Calculated properties

Compound	System	Theory	Remark	Result
amorphous SiO$_{2}$ with 4.1 OH/nm²	reaction O-H* + O-Hf(OH)3* → (O)2Hf(OH)2* + H2O (condensation; following O-H* + HfCl4 → O-HfCl3* + HCl and then O-HfCl3* + H2O → O-HfCl2(OH)* + HCl and then O-HfCl2(OH)* + H2O → O-HfCl(OH)2* + HCl and then O-HfCl(OH)2* + H2O → O-Hf(OH)3* + HCl; the grafted Hf is bonded to one O and one OH of the surface), surface cell area 1.45 nm²	rev-vdW-DF2//r2SCAN+rVV10	not checked against measurements; may be largely strain; one patch of a glass that a learned potential made	activation barrier 0.45 eV; reverse barrier (from the adsorbed products) 0.43 eV; overall barrier (largest rise from any state to a later one, desorption included) 0.45 eV
stepped Si(001)-(2×1) with rebonded SB steps, H-terminated except at the reaction site	reaction SiH2(g) → SiH2* (addition to dangling bonds; the Si atom bridges the two sites) at two neighbouring rebonded atoms at a step's foot (bare Si and bare Si), surface cell area 4.73 nm²	r2SCAN+rVV10	this method missed its lab check on barriers; no saddle was found	activation barrier (from the start of the path) 0.00 eV